Computed values

compound  case  functional  remark  result
bare anatase TiO2(101)  etch step *TiF + HF(g) → *TiF-F + H (on 1 O) (HF splitting its H-F bond; once the site has reacted with 1 HF), 1.16 nm² cell  ωB97M-V//r2SCAN+rVV10  not checked against measurements  adsorption energy of the unreacted molecule (negative = exothermic) -0.75 eV; energy of reaction, separated reactants to product 0.26 eV
clean (001) surface of germanium with 2×1 periodicity  reaction C2H4(g) → C2H4* (addition to dangling bonds; one C atom bonds to each site) at neighbouring atoms of two dimers in one row (bare Ge and bare Ge), 2.56 nm² surface cell  RPBE//r2SCAN+rVV10  not checked against measurements  precursor-state adsorption energy before reaction (negative = bound) -0.06 eV; product energy referenced to the separated reactants -0.38 eV
clean Si(001)-2×1  reaction PH3(g) → PH2* + H* (dissociative adsorption) at facing atoms of two dimer rows (bare Si and bare Si), 2.36 nm² cell  HSE06-D3(BJ)//r2SCAN+rVV10  not checked against measurements  precursor-state adsorption energy before reaction (negative = bound) -1.42 eV
wurtzite-phase ZnO (101̄0) surface without adsorbates  etch step CH2F2(g) → CH2F (on 1 O and 1 Zn) + F (on 1 Zn) (CH2F2 breaking its C-F bond), 1.34 nm² surface cell  r2SCAN+rVV10  not checked against measurements  adsorption energy of the pre-reaction complex (negative if exothermic) -0.72 eV; relative energy of the product (separated reactants = 0) -1.63 eV